DFT results

| crystal | symmetry | case | functional | remark | E_vac − E_CBM [eV] |
|---|---|---|---|---|---|
| orthorhombic SrZrO3 (001) | Pnma, No. 62 | 8.6 Å thick film | GGA-PBEsol | - | 2.28 |
| Zn2GeP2Cl2 | C2 | sheet, 2 layers | PBE+D3(BJ) | doubtful | 3.84 |
| rhombohedral ordered ZnS0.5Se0.5 (11-20) | R3m, No. 160 | 7.8 Å thick film | GGA-PBE | - | 3.51 |
| triclinic La3SiI5 (001) | P-1, No. 2 | 9.1 Å thick film | r²SCAN | - | 3.31 |
| rhombohedral ordered Cd0.2Zn0.8Se (11-20) | R3m, No. 160 | 6.1 Å thick film | LDA | - | 3.97 |
| rhombohedral CdCl2 | R-3m, No. 166 | two-dimensional structure, thickness of 5 layers | PBE+D3(BJ) | - | 4.37 |
| trigonal AgCuBr2 (11-20) | P3m1, No. 156 | 8.3 Å thick film | LDA | - | 4.30 |
| trigonal SnSSe | P3m1, No. 156 | two-dimensional structure, thickness of 2 layers | HSE03 | doubtful | 5.42 |
| Ga3Al2As2Sb3 | R3m | (11-20) surface, 6.4 Å film | GGA-PBE | - | 4.68 |
| AlP | - | (110) film, about 10 Å thick, with N for the outermost P | GGA-PBE | - | 4.45 |
| trigonal ordered Cd0.5Zn0.5S (11-20) | P3m1, No. 156 | 4.0 Å thick film | LDA | - | 4.02 |
| CdAs | - | slab cut parallel to the (010) plane, ~8 Å thick, outermost As replaced by Bi | PBE+D4 | - | 3.75 |
| orthorhombic InAl2SbAs2 (100) | Imm2, No. 44 | 10.5 Å thick film | LDA | - | 4.46 |
| NaGe2N3 | Cmc21 | (110) surface, 15.1 Å film | GGA-PBE | - | 2.70 |
| cubic HfSiO4 (110) | F-43m, No. 216 | 11.7 Å thick film | GGA-PBE | - | 4.75 |
| monoclinic LiAgF4 (001) | P2_1/c, No. 14 | 4.0 Å thick film | PBE+D3(BJ) | - | 6.77 |